First-principles data

Formula & Symmetry & Case & experimental value & Theory & Remark & Result \\
\hline
TiSnTaSe$_6$ & P3m1 & under biaxial strain of +2% in the (10$\bar{1}$0) plane & - & rev-vdW-DF2 & - & N(E) within ~0.2 eV of E$_F$ 0.373 states/eV per atom \\
ordered TiSb$_{0.5}$P$_{0.5}$ & P6$_3$/mmc & - & - & optB86b-vdW & - & N(E) within ~0.2 eV of E$_F$ 0.370 states/eV per atom \\
Au2InPd2Sb & P-4m2 & - & - & r2SCAN+SOC & - & N(E) within ~0.2 eV of E$_F$ 0.516 states/eV per atom \\
Pd$_2$AgSb & Fm$\bar{3}$m & - & - & HISS & - & N(E) within ~0.2 eV of E$_F$ 0.320 states/eV per atom; Fermi velocity averaged over the Fermi surface 10.14 10⁵ m/s \\
TaNb$_2$TiN$_4$ & P3m1 & - & - & PBEsol & - & N(E) within ~0.2 eV of E$_F$ 0.347 states/eV per atom; G$_H$ 212.2 GPa; Young's modulus E in the Hill approximation 522.9 GPa; elastic modulus C$_{11}$ 594.8 GPa; elastic modulus C$_{12}$ 204.1 GPa; elastic modulus C$_{13}$ 132.7 GPa \\
CGeSi$_3$ & R3m & - & - & HSE06 & - & N(E) within ~0.2 eV of E$_F$ 0.056 states/eV per atom \\
TiPdNiSn & F$\bar{4}$3m & - & - & HSE06 & - & N(E) within ~0.2 eV of E$_F$ 0.409 states/eV per atom; Fermi velocity averaged over the Fermi surface 4.814 10⁵ m/s; G$_H$ 31.03 GPa; Young's modulus E in the Hill approximation 87.69 GPa; elastic modulus C$_{11}$ 176.9 GPa; elastic modulus C$_{12}$ 162.9 GPa \\
TiCo2Pt & P4/mmm & -2.25% biaxial strain in the (001) plane & - & mBEEF & doubtful & N(E) within ~0.2 eV of E$_F$ 0.368 states/eV per atom; Fermi velocity averaged over the Fermi surface 3.896 10⁵ m/s; spin polarization ratio near the Fermi energy -81.60 %; largest local magnetic moment (spin contribution) 1.420 μ_B; strain-induced change in total energy 17.03 meV/atom; mean in-plane stress (negative in compression) -9.629 GPa \\
SnCuGe & F$\bar{4}$3m & - & - & AM05 & doubtful & N(E) within ~0.2 eV of E$_F$ 0.485 states/eV per atom; Fermi velocity averaged over the Fermi surface 10.04 10⁵ m/s \\
PtGa & P6$_3$/mmc & - & - & WC & - & N(E) within ~0.2 eV of E$_F$ 0.239 states/eV per atom \\
BaCuAs$_2$ & R$\bar{3}$m & lattice parameters set to BaRhAs$_2$ values & - & N12 & - & N(E) within ~0.2 eV of E$_F$ 0.546 states/eV per atom; Fermi velocity averaged over the Fermi surface 5.274 10⁵ m/s \\
Mg$_3$Sc$_2$Ru & P4/mmm & - & - & r2SCAN-L & - & N(E) within ~0.2 eV of E$_F$ 0.443 states/eV per atom \\
Hg$_2$GeSiBi$_4$ & I$\bar{4}$ & - & - & HSE06 & - & N(E) within ~0.2 eV of E$_F$ 0.079 states/eV per atom \\
AlSc2In & Pmmm & on the lattice of MgSc2In & - & HSE12s & - & N(E) within ~0.2 eV of E$_F$ 0.631 states/eV per atom; Fermi velocity averaged over the Fermi surface 3.966 10⁵ m/s \\
ordered Ba$_{0.5}$Sr$_{0.5}$Zn$_2$ & Immm & - & - & r²SCAN & - & N(E) within ~0.2 eV of E$_F$ 0.722 states/eV per atom \\
ordered Hf$_{0.75}$Ti$_{0.25}$C & Pmmm & - & - & r²SCAN & - & N(E) within ~0.2 eV of E$_F$ 0.114 states/eV per atom; G$_H$ 192.0 GPa; Young's modulus E in the Hill approximation 459.4 GPa; VRH Poisson's ratio 0.196; longitudinal wave speed c$_L$ in a polycrystal 6.800 km/s; polycrystalline transverse sound velocity 4.180 km/s \\
NiAuBi3 & P21/m & - & - & r²SCAN & - & N(E) within ~0.2 eV of E$_F$ 0.427 states/eV per atom \\
ordered LaGa$_{0.5}$Al$_{0.5}$ & R3m & - & - & HISS & - & N(E) within ~0.2 eV of E$_F$ 0.485 states/eV per atom; Fermi velocity averaged over the Fermi surface 4.086 10⁵ m/s \\
HfPtSSe$_3$ & P3m1 & under 6 GPa & - & r2SCAN+SOC & - & N(E) within ~0.2 eV of E$_F$ 0.127 states/eV per atom \\
Ti$_5$Ir & Cmmm & - & - & AM05 & - & N(E) within ~0.2 eV of E$_F$ 1.379 states/eV per atom \\
CuAu-type MnRh & - & - & ordered moment 2.3 μB (tetragonal CuAu (L1_0) type, for Mn, 77 K, neutron diffraction) & HSE06 & - & N(E) within ~0.2 eV of E$_F$ 0.486 states/eV per atom; spin polarization ratio near the Fermi energy 18.70 %; largest local magnetic moment (spin contribution) 4.311 μ_B \\
YHf$_2$B$_6$ & P6/mmm & - & - & LDA & - & N(E) within ~0.2 eV of E$_F$ 0.152 states/eV per atom \\
TaZrMoS6 & P3m1 & - & - & r2SCAN+D3(BJ) & - & N(E) within ~0.2 eV of E$_F$ 0.373 states/eV per atom; G$_H$ 29.14 GPa; Young's modulus E in the Hill approximation 73.65 GPa; elastic modulus C$_{11}$ 186.7 GPa; elastic modulus C$_{12}$ 67.72 GPa; elastic modulus C$_{13}$ 8.52 GPa \\
BaGa$_2$ & I4$_1$/amd & - & - & PBEsol+SOC & - & N(E) within ~0.2 eV of E$_F$ 1.158 states/eV per atom \\
Ni$_3$Sn & I4/mmm & under biaxial strain of -2% in the (110) plane & - & r²SCAN & - & N(E) within ~0.2 eV of E$_F$ 0.609 states/eV per atom; Fermi velocity averaged over the Fermi surface 4.260 10⁵ m/s; strain-induced change in total energy 8.674 meV/atom; mean in-plane stress (negative in compression) -5.384 GPa \\
TiZr2 & I4/mmm & - & - & LDA & - & N(E) within ~0.2 eV of E$_F$ 1.413 states/eV per atom; Fermi velocity averaged over the Fermi surface 2.750 10⁵ m/s \\
Sc3AgAl2 & P4/mmm & - & - & LDA & doubtful & N(E) within ~0.2 eV of E$_F$ 0.661 states/eV per atom \\
Sc$_2$GeS & R$\bar{3}$m & - & - & PBEsol & - & N(E) within ~0.2 eV of E$_F$ 0.338 states/eV per atom; Fermi velocity averaged over the Fermi surface 4.258 10⁵ m/s; G$_H$ 41.95 GPa; Young's modulus E in the Hill approximation 108.9 GPa; elastic modulus C$_{11}$ 127.8 GPa; elastic modulus C$_{12}$ 67.21 GPa \\
Sc2NiPd & P4/mmm & - & - & WC & doubtful & N(E) within ~0.2 eV of E$_F$ 0.617 states/eV per atom \\
Mn$_5$Si & Cmmm & - & - & MS-B86bl & doubtful & N(E) within ~0.2 eV of E$_F$ 0.942 states/eV per atom; spin polarization ratio near the Fermi energy 7.44 %; largest local magnetic moment (spin contribution) 2.376 μ_B \\
ZnSnSb$_2$ & R3m & - & - & PBEsol & - & N(E) within ~0.2 eV of E$_F$ 0.129 states/eV per atom \\
L12 MnNi$_3$ & Pm$\bar{3}$m & under biaxial strain of +0.8% in the (001) plane & unstrained MnNi3 (Pm-3m): ordered moment 3.2 μB (for Mn, ordered alloy) & HSE12s & doubtful: the cell isn't fully relaxed & N(E) within ~0.2 eV of E$_F$ 0.363 states/eV per atom; spin polarization ratio near the Fermi energy -55.45 %; largest local magnetic moment (spin contribution) 4.193 μ_B; strain-induced change in total energy -8.126 meV/atom; mean in-plane stress (negative in compression) 4.815 GPa \\